Calculated properties

At the TM level, tetragonal NaInF₂Cl₂ (P4/mmm, No. 123) shows a volume per atom of 23.0 Å³ per atom.